First-principles data

r2SCAN+D3(BJ)-ATM run on orthorhombic lanthanum scandate, under uniaxial strain of -1.2% in the [010] direction finished: E(ε) − E(0) = 1.307 meV/atom, uniaxial stress (tension positive) = -2.671 GPa
TM run on Al2CO (space group P-4m2), -1% biaxial strain in the (001) plane finished: E(ε) − E(0) = 1.545 meV/atom, average in-plane stress (tensile positive) = -2.219 GPa
DFT (r2SCAN) run on K2CaCdSb2 (space group P-4m2), under uniaxial strain of +2.4% in the [100] direction finished: E(ε) − E(0) = 2.604 meV/atom, uniaxial stress (tension positive) = 0.990 GPa
DFT (r2SCAN) run on CuPt-type InAlP2, under uniaxial strain of +2% in the [0001] direction finished: E(ε) − E(0) = 3.857 meV/atom, uniaxial stress (tension positive) = 2.721 GPa
non-SCC DFTB (tight binding) run on BN (space group F-43m), -1% uniaxial strain along [111] finished: E(ε) − E(0) = 1.395 meV/atom, uniaxial stress (tension positive) = -7.186 GPa
r2SCAN+D3(BJ)-ATM run on zinc metagermanate (space group Amm2), under uniaxial strain of +2.4% in the [010] direction finished: E(ε) − E(0) = 5.267 meV/atom, uniaxial stress (tension positive) = 5.059 GPa
DFT (r2SCAN) run on zinc-blende cadmium selenide (space group F-43m), under uniaxial strain of -3% in the [111] direction finished: E(ε) − E(0) = 4.954 meV/atom, uniaxial stress (tension positive) = -1.691 GPa
DFT-LDA run on tantala (space group Cmmm), (001) plane strained biaxially by +2% finished: E(ε) − E(0) = 19.80 meV/atom, average in-plane stress (tensile positive) = 11.18 GPa
PET-OMat-S (machine-learned potential) run on Mo2Ru4AgAl (space group R-3m), under uniaxial strain of -3.6% in the [0001] direction finished: E(ε) − E(0) = 17.93 meV/atom, uniaxial stress (tension positive) = -11.33 GPa
DFT (r2SCAN) run on Cu2ZnSnSe4 (space group I-42m), -2.4% uniaxial strain along [110], other dimensions held finished: E(ε) − E(0) = 4.576 meV/atom, uniaxial stress (tension positive) = -2.699 GPa
DFT (r2SCAN) run on Cs3KAu2AsP (space group Pm), +2% biaxial strain in the (001) plane finished: E(ε) − E(0) = 1.374 meV/atom, average in-plane stress (tensile positive) = 0.303 GPa
hybrid DFT (HSE06) run on AgCuTl2S4 (space group I-42m), +3.6% biaxial strain in the (001) plane finished: E(ε) − E(0) = 10.63 meV/atom, average in-plane stress (tensile positive) = 1.818 GPa
SevenNet-l3i5 (machine-learned potential) run on Rb2TeO2F4 (space group I4/m), under uniaxial strain of -1.6% in the [001] direction finished: E(ε) − E(0) = 0.298 meV/atom, uniaxial stress (tension positive) = -0.283 GPa
SevenNet-0 (machine-learned potential) run on In3GaSbAs3 (space group Amm2), (100)-plane biaxial strain: +3.6%, cell clamped out of plane finished: E(ε) − E(0) = 21.50 meV/atom, average in-plane stress (tensile positive) = 2.963 GPa
DFT (PBEsol) run on MgAg2SnTe4 (space group I-4), under uniaxial strain of -2.4% in the [100] direction finished: E(ε) − E(0) = 1.253 meV/atom, uniaxial stress (tension positive) = -0.496 GPa
PET-OMAD-S (machine-learned potential) run on KNa2P (space group Pmmn), (001) plane strained biaxially by +1.5% finished: E(ε) − E(0) = 1.286 meV/atom, average in-plane stress (tensile positive) = 0.501 GPa